Simulation summary

## a-InGaZnO (In:Ga:Zn = 2:1:3), Ga atom (bonded to 4 O; 2.77 Å from the defect) at interstitial H (charge +1; as a hydroxyl; nearest metals Zn at 2.3 Å, Zn at 2.5 Å, Zn at 2.5 Å, Zn at 2.6 Å and Ga at 2.8 Å)
LAK on r²SCAN geometries results
remark: such values missed their lab check; a learned potential made the glass
⁷¹Ga quadrupole coupling C_Q (eQV_zz/h): 16.7 MHz